Within ωB97M-V//ωB97X-D3(BJ), the exchange reaction WO2Cl2(g) + SiH3N(CH3)2(g) → WO2(N(CH3)2)Cl(g) + SiH3Cl(g) (remark: not checked against measurements) is found to have a 298 K reaction enthalpy of -32.6 kJ/mol, a reaction Gibbs free energy (T = 100 °C, p = 1 bar) of -28.3 kJ/mol, a reaction Gibbs free energy (T = 200 °C, p = 1 bar) of -26.9 kJ/mol, a reaction Gibbs free energy (T = 300 °C, p = 1 bar) of -25.4 kJ/mol and a reaction Gibbs free energy (T = 400 °C, p = 1 bar) of -23.9 kJ/mol.

the gas-phase reaction Ga(OMe)3 + HF → GaF(OMe)2 + MeOH was studied in PBE0-D3(BJ) (remark: not checked against measurements), where its ΔH_298K for the reaction equals -27.8 kJ/mol and its ΔS of reaction at T = 298 K and p = 1 bar equals 17 J/(mol K).

the gas-phase reaction Nb(CH3O)5 → Nb(CH3O)3(HCHO) + CH3OH was studied in RPBE//PBE0-D3(BJ) (remark: not checked against measurements), where its ΔH_298K of reaction equals 111.7 kJ/mol.

Mo(CO)5 + HI → MoHI(CO)5 (gas phase, oxidative addition) was studied in r2SCAN-D4//ωB97X-D3(BJ) (remark: the same calculation in ωB97M-V missed its lab check on transition metals' reaction enthalpies), where its 298 K reaction enthalpy equals -89.2 kJ/mol.

the gas-phase reaction SnCl3(StBu) → SnCl3(SH) + Me2C=CH2 was studied in ωB97M(2)//PBE0-D3(BJ) (remark: not checked against measurements), where its ΔH_298K for the reaction equals 87.1 kJ/mol.

the gas-phase reaction SnCl3(NHtBu) → SnCl3(NH2) + Me2C=CH2 was studied in PBE0-D3(BJ) (remark: not checked against measurements), where its ΔH_298K for the reaction equals 77.8 kJ/mol and its ΔS of reaction at T = 298 K and p = 1 bar equals 194 J/(mol K).

Within optB88-vdW//PBE0-D3(BJ), the gas-phase reaction SiI3OCH3 → SiHI3 + HCHO (remark: not checked against measurements) is found to have a ΔH_298K of reaction of 182.1 kJ/mol.

Within PBE0-D3(BJ), the gas-phase reaction AlCpI2 → AlI2 + Cp (remark: not checked against measurements) is found to have a ΔH_298K of reaction of 315.3 kJ/mol and a molar reaction entropy at 298 K, 1 bar of 189 J/(mol K).

the gas-phase reaction POCl3 + HF → POFCl2 + HCl was studied in ωB97M(2)//PBE0-D3(BJ), where its ΔH_298K for the reaction equals -51.9 kJ/mol.

the gas-phase ligand-exchange reaction ZrF4 + AlI3 → ZrF3I + AlFI2 was studied in r2SCAN-D4//ωB97X-D3(BJ) (remark: not checked against measurements), where its 298 K reaction enthalpy equals 3.0 kJ/mol.

the gas-phase reaction Hf(MeCp)2(CH3)2 + cyclo[NHSiH2NHSiH2] → Hf(cyclo[NSiH2NHSiH2])(MeCp)(CH3)2 + MeCpH (second reactant: a molecular model of a silazane ring of two Si; surface modeled: silicon nitride; MeCpH: 1-methylcyclopentadiene) was studied in r2SCAN-D4//ωB97X-D3(BJ) (remark: not checked against measurements; a structure keeps a stray imaginary mode), where its 298 K reaction enthalpy equals 52.2 kJ/mol.

Within ωB97M(2)//PBE0-D3(BJ), the gas-phase reaction Rh(EtCp)(C2H4)2 + NH3 → Rh(NH2)(C2H4)2 + EtCpH (remark: not checked against measurements) is found to have a ΔH_298K for the reaction of 238.6 kJ/mol.

Within r2SCAN+rVV10//PBE0-D3(BJ), the gas-phase reaction CH2CHOH → CH2CO + H2 (remark: not checked against measurements) is found to have a ΔH_298K of reaction of 66.4 kJ/mol.

Within PW6B95-D3(BJ)//ωB97X-D3(BJ), the gas-phase reaction MoO2Br2 + SiCl(OSiH3)3 → MoO2BrCl + SiBr(OSiH3)3 (second reactant: a molecular model of a chloride; surface modeled: silica) (remark: not checked against measurements) is found to have a 298 K reaction enthalpy of 11.8 kJ/mol.

the gas-phase reaction SiMe2(OMe)2 + HF → SiMe2F(OMe) + MeOH was studied in PBE0-D3(BJ) (remark: not checked against measurements), where its ΔH_298K for the reaction equals -41.2 kJ/mol and its ΔS of reaction at T = 298 K and p = 1 bar equals 28 J/(mol K).

Within PBE0-D3(BJ)//ωB97X-D3(BJ), the protonolysis reaction RhCl3(g) + CH3OH(g) → Rh(CH3O)Cl2(g) + HCl(g) (remark: the same calculation in ωB97M-V missed its lab check on transition metals' reaction enthalpies; a ground state's spin is unsure) is found to have a 298 K reaction enthalpy of 14.0 kJ/mol.

the gas-phase reaction Al(CH3)2I → Al(CH3)I + CH3 was studied in CCSD(T)//PBE0-D3(BJ) (remark: not checked against measurements), where its ΔH_298K of reaction equals 339.4 kJ/mol.

the gas-phase protolysis Ru(dmpd)2 + HCl → Ru(dmpd)Cl + Hdmpd (Hdmpd: 2,4-dimethyl-1,3-pentadiene, dmpd: 2,4-dimethylpentadienyl) was studied in ωB97M-V//ωB97X-D3(BJ) (remark: this method missed its lab check on transition metals' reaction enthalpies), where its 298 K reaction enthalpy equals 79.1 kJ/mol, its reaction Gibbs free energy (T = 100 °C, p = 1 bar) equals 42.1 kJ/mol, its reaction Gibbs free energy (T = 200 °C, p = 1 bar) equals 33.1 kJ/mol, its reaction Gibbs free energy (T = 300 °C, p = 1 bar) equals 24.4 kJ/mol and its reaction Gibbs free energy (T = 400 °C, p = 1 bar) equals 16.0 kJ/mol.

the gas-phase reaction AlH2(acac) → AlH2 + acac (acac: acetylacetonate) was studied in optB88-vdW//PBE0-D3(BJ) (remark: not checked against measurements), where its ΔH_298K of reaction equals 552.1 kJ/mol.

Within CCSD(T)//PBE0-D3(BJ), the gas-phase reaction Al(tBu)3 + H2O → Al(tBu)2(OH) + isobutane (remark: not checked against measurements) is found to have a ΔH_298K for the reaction of -172.0 kJ/mol.

Within CCSD(T)//PBE0-D3(BJ), the gas-phase reaction Hhfac → hfac + H (Hhfac: hexafluoroacetylacetone (enol), hfac: hexafluoroacetylacetonate) (remark: not checked against measurements) is found to have a ΔH_298K of reaction of 414.8 kJ/mol.

Within ωB97M-V//ωB97X-D3(BJ), the gas-phase abstraction Rh(MeCp)(chd) + H → Rh(cyclo[C(CH2)CHCHCHCH])(chd) + H2 (chd: 1,3-cyclohexadiene) (remark: this method missed its lab check on transition metals' reaction enthalpies) is found to have a 298 K reaction enthalpy of -47.1 kJ/mol, a reaction Gibbs free energy (T = 100 °C, p = 1 bar) of -54.0 kJ/mol, a reaction Gibbs free energy (T = 200 °C, p = 1 bar) of -56.0 kJ/mol, a reaction Gibbs free energy (T = 300 °C, p = 1 bar) of -58.2 kJ/mol and a reaction Gibbs free energy (T = 400 °C, p = 1 bar) of -60.5 kJ/mol.

Within PW6B95-D3(BJ)//ωB97X-D3(BJ), the gas-phase ligand-exchange reaction SiHCl3 + AlI3 → SiHCl2I + AlClI2 (remark: not checked against measurements) is found to have a 298 K reaction enthalpy of 10.0 kJ/mol.

the gas-phase reaction PtMe2(cod) + H2 → PtHMe(cod) + CH4 (cod: 1,5-cyclooctadiene) was studied in ωB97M-V//PBE0-D3(BJ) (remark: not checked against measurements), where its ΔH_298K for the reaction equals -53.0 kJ/mol, its ΔG (298 K, 1 bar) equals -62 kJ/mol, its ΔG (500 K, 1 bar) equals -67 kJ/mol and its ΔG (700 K, 1 bar) equals -70 kJ/mol.